PBE predicts that a 2D form of Si5GeP6 has an enthalpy of formation of -0.1 eV per atom.

PBE predicts that AgLiS (Cmcm) has an enthalpy of formation of -0.7 eV per atom.

SevenNet-0 (machine-learned potential) gives HfZrAl6 (Cmcm) an enthalpy of formation of -0.5 eV per atom.

WC gives Ga6P3As2Sb (P3m1) (remark: doubtful: it includes the strain energy of another functional's geometry) an enthalpy of formation of -0.3 eV per atom.